Calculated properties

Ba2YAu5S6 (space group C2/m, No. 12), keeping the Ba2YAg5S6 lattice by HLE17 -> calculated smallest direct gap 1.582 eV
rutile TiO2 (space group P42/mnm, No. 136) by HISS -> calculated smallest direct gap 4.100 eV [expt.: smallest direct gap 3.2 eV (rutile)]
AgCu2PS4 (space group Pmn21, No. 31), [010] axis strained by +2.4%, remaining dimensions unchanged by GW (G0W0 from HSE06) -> calculated smallest direct gap 2.460 eV
LiYS2 (space group I-42d, No. 122) by r²SCAN+rVV10 -> calculated smallest direct gap 3.454 eV
Cs2K2OBr2 (space group I4/mmm, No. 139), keeping the Cs2K2OI2 lattice by Hartree-Fock -> calculated smallest direct gap 8.720 eV
LiInS2 (space group R3m, No. 160) by B3PW91 -> calculated smallest direct gap 2.117 eV [expt.: LiInS2 (orthorhombic, Pna21): band gap 3.57 eV]
Ca2Sn3O8 (space group C2/m, No. 12), +2% uniaxial deformation along [010] by HSE -> calculated smallest direct gap 4.473 eV
alpha-cristobalite-like CO2 by r²SCAN-L -> calculated smallest direct gap 6.996 eV